DFT results

| Formula | Case | Method | Remark | Result |
|---|---|---|---|---|
| clean alpha-Al2O3 (0001) | band of the Si-O stretch of O bonded to three Al and Si (mixed with the skeletal bend at Al bonded to six O; symmetric Al-O stretch of O bonded to three Al and Si; one mode per cell) at the reacting site after the step SiMe3(NMe2) → SiMe3* + NMe2*, supercell cross-section 1.4 nm² | PBEsol | not checked against measurements; the product may have lower forms; less sure, as it couples to atoms that were held; rough, from few k-points | infrared intensity (per cell, summed over both in-plane directions) 83 km/mol |
| clean Si0.5Ge0.5(001)-2×1 | band of the Si-H stretch of SiH3 bonded to Si (one mode per cell) at the reacting site after the step SiH4(g) → SiH3* + H* (at the two atoms of one dimer (bare Si and bare Si)), supercell cross-section 2.5 nm² | rev-vdW-DF2 | not checked against measurements; the product may have lower forms | infrared intensity (per cell, field normal to the surface) 21 km/mol |